First-principles data

At the HSE06 level, orthorhombic ThCrS3 (001) [Pnma] (film thickness 11.7 Å) (remark: not the ground state) shows a net magnetic moment of 0.8 μB per atom.